| Compound | Space group | Case | Functional | Result |
|---|---|---|---|---|
| cesium magnesium copper arsenide CsMg2Cu2As3 | Pmmm, No. 47 | at 0.5 GPa | r2SCAN | unit-cell edge length a 3.934 Å; b 4.341 Å; c 10.84 Å; density ρ 4.786 g/cm³; mean NN distance 2.678 Å; smallest first-neighbour distance of magnesium 2.552 Å |
| AlYMg2 | Fm-3m | - | OFR2 | enthalpy of formation -0.07 eV atom⁻¹ |